Computed values

an O vacancy near the interface of amorphous Y2O3 on amorphous SiO2, 1.7 Å into the amorphous Y2O3 from interface 1, at a site bonded to 4 Y by hybrid DFT (HSE06) (remark: one site in one model; a metastable level; this method missed its lab check) → (+1/0) charge transition level above the a-Y$_{2}$O$_{3}$ VBM 3.88 eV, conduction band minimum of amorphous Y$_{2}$O$_{3}$ minus the (+1/0) charge transition level 1.27 eV, (+1/0) charge transition level above the a-SiO$_{2}$ VBM 5.36 eV, conduction band minimum of amorphous SiO$_{2}$ minus the (+1/0) charge transition level 2.11 eV